Simulation summary

GeC3O8 (C2, #5) by DFT-LDA → directionally averaged hole effective mass (harmonic mean) 2.021 m_0
Li8MnAg4 (Fmm2, #42) by DFT (PBE) → formation energy per atom -0.09 eV per atom
WSeO6 (P21, #4) by DFT (PBEsol) → electron effective mass m* 0.82 m_0
tungsten disulfide, two-dimensional structure by HSE06@PBE → E_vac − E_CBM 3.52 eV
CaMg (Imma, #74) by MACE-MPA-0 (machine-learned potential) → formation energy per atom 0.02 eV per atom
TiMo3Fe8 (P3m1) by DFT (PBE) → density of electronic states g(E) within roughly 0.4 eV on either side of the Fermi level 1.391 states/eV per atom
Sc2Ge2Te5 (P-3m1, #164), (11-20) biaxial strain, ε = -0.5% by rev-vdW-DF2 → cell volume per atom 28.3 Å³ per atom
ordered InSb0.75P0.25 (P-43m, #215) by MACE-MPA-0+D3(BJ) (machine-learned potential) → cell volume per atom 32.3 Å³ per atom
strontium aluminum tantalate (P4/mmm, #123) by SevenNet-l3i5 (machine-learned potential) → cell volume per atom 12.4 Å³ per atom
8H-silicon carbide, (10-10) biaxial strain, ε = +1.6% by EDIP (force field) → strain energy E_s 7.940 meV per atom, mean in-plane stress σ_∥ (positive = tensile) 7.511 GPa
Cu3Al5 (Pm, #6), -3.6% (001) biaxial strain, out-of-plane dimension fixed by revPBE+D3(BJ) → calculated band-gap energy 0.00 eV
ordered Hf0.5Ti0.5O2 (Pc, #7), (001) biaxial strain, ε = +0.5% by DFT (PBE) → cell volume per atom 11.1 Å³ per atom
PtCu3 (Pm-3m, #221) by DFT-LDA → cell volume per atom 11.9 Å³ per atom
LuGa2AlO6 (Cm), +3% biaxial strain in the (001) plane by DFT (PBE) → strain energy E_s 17.43 meV per atom, mean in-plane stress σ_∥ (positive = tensile) 7.687 GPa
tantalum dioxide (R3m, #160) by PBE+D3(BJ) → theoretical density 9.479 g/cm3, average nearest-neighbor distance ⟨d_NN⟩ 2.082 angstrom, length of lattice vector a 2.969 angstrom, lattice constant c 14.66 angstrom, average nearest-neighbor distance at the 3-coordinate O site 2.082 angstrom [lab value: TaO2 (phase not stated): density = 10 g/cm³ (tetragonal)]
C16 Zr2Ni (I4/mcm) by DFT (r2SCAN) → length of lattice vector a 6.471 angstrom, lattice constant c 5.240 angstrom, theoretical density 7.301 g/cm3, average nearest-neighbor distance ⟨d_NN⟩ 2.707 angstrom [lab value: a = 6.477, c = 5.241 Å, density = 7.234 g/cm³ (single crystal, 293 K)]